Computed values

a Ga dangling bond (backed by two As and one O) near the interface of Al2O3 on Ga-terminated GaAs(001), 0.5 Å into the GaAs from interface 2, the lower cation-terminated (001) face of GaAs against Al2O3, total charge +1, reaction: Ga-H + H in a bond of the channel → bare Ga + H2 by DFT-HSE06 (remark: one path at one site in one model; the bonds that change differ from those named; not checked against measurements) -> activated-complex energy relative to an isolated uncharged dangling bond, H$_2$ in vacuum and a hole at the GaAs valence-band top 0.45 eV, FS energy vs. bare neutral DB, H$_2$(g) and a hole at the GaAs VB edge -0.71 eV